WC gives Mg4Pd3AuAl2 in C2 (remark: doubtful: it includes the strain energy of another functional's geometry) an enthalpy of mixing ΔH_mix from the Immm end members Mg2Pd2Al and Mg2Au2Al of -7.221 meV atom⁻¹.